formula, symmetry, system, theory, remark, result
TiLaO3, C2/m, -, r2SCAN meta-GGA, -, density of states within about 0.2 eV of the Fermi energy 0.239 states/eV per atom
Ni5Pt3, R3m, -, DFT (PBEsol), -, density of states within about 0.2 eV of the Fermi energy 1.593 states/eV per atom; spin polarization near the Fermi level -67.71 %; largest local spin magnetic moment μ_spin 0.798 μB
YZr3, P63/mmc, -, WC, -, density of states within about 0.2 eV of the Fermi energy 0.948 states/eV per atom
PdRuLaSi2, I-4m2, -, DFT (PBEsol), -, density of states within about 0.2 eV of the Fermi energy 0.527 states/eV per atom; G_VRH 83.75 GPa; VRH Young's modulus 209.4 GPa; stiffness matrix element C11 238.2 GPa; stiffness matrix element C12 118.0 GPa; stiffness matrix element C13 91.63 GPa
MoZr5(101) slab, P4/mmm, 9.5 Å thick layer, r2SCAN meta-GGA, -, density of states within about 0.2 eV of the Fermi energy 1.402 states/eV per atom
SrAu2ZnGa, I-4m2, "(100) surface, 6.4 Å film", r2SCAN meta-GGA, doubtful, density of states within about 0.2 eV of the Fermi energy 0.430 states/eV per atom
Ni3Pd4Co(11-20) slab, P3m1, 3.9 Å thick layer, DFT (PBEsol), -, density of states within about 0.2 eV of the Fermi energy 1.662 states/eV per atom; spin polarization near the Fermi level -57.50 %; largest local spin magnetic moment μ_spin 2.052 μB
PtGdP, -, "slab cut parallel to the (11-20) plane, ≈10 Å thick, Gd → La substitution at the outermost Gd sites", PBEsol+U+D3(BJ), -, density of states within about 0.2 eV of the Fermi energy 0.369 states/eV per atom; spin polarization near the Fermi level -2.52 %; largest local spin magnetic moment μ_spin 7.103 μB